Simulation summary

rock-salt AlAs (Fm-3m) by DFT-PBEsol → unit-cell edge length a 5.254 Å, crystallographic density D$_x$ 4.667 g/cm³, mean nearest-neighbour distance 2.627 Å, minimum interatomic distance 2.627 Å [expt.: AlAs (F-43m): density = 3.73 g/cm³ (300 K)]
(010)-oriented GeSiO$_4$ surface (#9), 13.3 Å thick layer by HSE06@PBE → computed direct band gap 3.228 eV
ScGaAl$_2$As$_4$ (#139), point defect O$_\text{As}$ (next to 2 Al, 2 Ga and 2 Sc), substituted fraction x = 1/16 by MACE-MPA-0 (machine-learned potential) → substitution energy E$_{sub}$ -3.60 eV
indium phosphide (InP), (110) surface plane, 6.2 Å thick layer by HSE06@PBE → E$_{vac}$ − E$_{CBM}$ 4.44 eV [expt.: electron affinity = 4.38 eV (single crystal, (110) face, photoelectric threshold minus gap)]
Ti$_3$InN$_4$ (#221), point defect S$_\text{N}$ (next to 6 Ti), substituted fraction x = 1/16 by DFT-PBEsol → N(E) within ~0.4 eV of E$_F$ 0.371 states/eV per atom
Na3LiBr3Cl (R3m) by DFT-PBE → crystallographic density D$_x$ 2.288 g/cm³, mean nearest-neighbour distance 2.600 Å, unit-cell edge length a 9.017 Å, c lattice constant 10.86 Å, average nearest-neighbor distance around Br (CN = 4) 2.785 Å, average nearest-neighbor distance around Cl (CN = 4) 2.650 Å
(110)-oriented BPC$_2$ surface (#17), 14.3 Å thick layer by GLLB-SC → computed bandgap energy 0.73 eV
(110)-oriented TiCoCu$_2$ surface (#47), 8.7 Å thick layer by revPBE → spin polarisation near the Fermi level -17.12 %
ScIn$_2$AlN$_4$ (#8) by DFT-PBEsol → computed bandgap energy 1.29 eV
Na2O6IBr (P21) by DFT-PBEsol → crystallographic density D$_x$ 3.788 g/cm³, mean nearest-neighbour distance 1.879 Å, unit-cell edge length a 6.731 Å, length of lattice vector b 6.725 Å, c lattice constant 6.756 Å, interaxial angle β in the conventional cell 90.57 °
InGaS$_2$ (#160), nanosheet, 3 layers thick by PBE+D3(BJ) (remark: doubtful) → E$_{vac}$ − E$_{CBM}$ 5.10 eV
MgZn2S2Se (I-4m2), (100) surface, 6.0 Å film by PBE+D3(BJ) → computed direct band gap 2.204 eV